{"formula": "GaP (gallium monophosphide)", "case": "point defect Mn_Ga, charge 0, spin 2, about C3v symmetry, nucleus: P with 4 Ga at 2.35 to 2.36 Å, 5.95 Å from the atom with the most spin, mean of 6 alike", "xc": "HSE06 hybrid DFT", "remark": "the isotropic part lacks core polarization", "weakest principal phosphorus-31 hyperfine coupling [MHz]": 4.10, "intermediate-magnitude principal value of the ³¹P hyperfine tensor [MHz]": 4.38, "largest-magnitude principal value of the ³¹P hyperfine tensor [MHz]": 5.75}
{"formula": "InP (indium monophosphide)", "case": "Vac_In–S_P complex, charge 0, spin 1, about Cs symmetry, nucleus: P with 3 In at 2.55 to 2.56 Å, with the most spin, mean of 2 alike", "xc": "HSE06 hybrid DFT", "remark": "the ground state is unsure; the isotropic part lacks core polarization", "weakest principal phosphorus-31 hyperfine coupling [MHz]": 8.29, "intermediate-magnitude principal value of the ³¹P hyperfine tensor [MHz]": 9.80, "largest-magnitude principal value of the ³¹P hyperfine tensor [MHz]": 369}
{"formula": "4H-SiC", "sg": "P63mc", "case": "Be on Si's site next to P on C's site, 4H polytype, charge 0, spin 1/2, on the hexagonal site of Si and the quasi-cubic site of C, about C1 symmetry, nucleus: P with 1 Be at 2.12 Å and 3 Si at 2.16 to 2.17 Å, part of the defect and with the most spin", "xc": "HSE06 hybrid DFT", "remark": "the isotropic part lacks core polarization", "weakest principal phosphorus-31 hyperfine coupling [MHz]": 326, "intermediate-magnitude principal value of the ³¹P hyperfine tensor [MHz]": 329, "largest-magnitude principal value of the ³¹P hyperfine tensor [MHz]": 665}